r2SCAN meta-GGA run on La2NiAl7Ge4 (space group P-421m) finished: ρλ figure of merit along the worst transport axis = 156 ×10⁻¹⁶ Ω m²
r2SCAN meta-GGA run on Mg5RhAg4 (space group #123) finished: ρλ figure of merit along the worst transport axis = 12.5 ×10⁻¹⁶ Ω m²